DFT results

Cd5Zn2S6Se in R3m (-2% uniaxial strain along [0001]) was studied in optPBE-vdW, where its calculated band gap equals 1.1 eV.
Within HSE06+D3, RuN3O3Cl in P63mc, No. 186 is found to have a calculated band gap of 2.3 eV.
Within HISS, zinc selenide in P63mc, No. 186 (uniaxial strain ∥ [11-20]: -2.4%) is found to have a calculated band gap of 2.9 eV. When unstrained ZnSe (cubic, F-43m) is measured, the band gap is 2.8 eV.
Within HSE06+D3, HfZrTiSe6 in Cm (+2% uniaxial strain along [100]) is found to have a calculated band gap of 0.7 eV.
Within GW (G0W0 from HSE06), C2H6N10O2 in P-1 (at 1.5 GPa) is found to have a calculated band gap of 6.1 eV.
trirutile-type lithium hexafluorotitanate (biaxially strained by +2.4% in the (100) plane, cell otherwise fixed) was studied in evGW0@r2SCAN, where its calculated band gap equals 9.6 eV.
ZrRuCoAl in F-43m, No. 216 (keeping the ZrRuCoGa lattice) was studied in HSE (remark: doubtful), where its calculated band gap equals 0.7 eV.
Sr2LaTaO6 in C2/m, No. 12 (biaxially strained by -3% in the (001) plane, cell otherwise fixed) was studied in HSE, where its calculated band gap equals 5.1 eV.